DFT results

According to r²SCAN+rVV10, GdRu2Si2 (I4/mmm) has a G of 88.3 GPa and an E of 224 GPa.

At the r2SCAN meta-GGA level, hexagonal B2 Os5 W1 (P$\bar{6}$m2, no. 187) shows a G of 201 GPa and an E of 514 GPa.

According to r2SCAN meta-GGA, tetragonal Au1 Eu1 Si1 (I4$_1$md, no. 109) has a G of 36 GPa and an E of 94 GPa.

At the r²SCAN+rVV10 level, orthorhombic Cs2 Te3 (Cmc2$_1$, no. 36) shows a G of 8 GPa and an E of 20 GPa.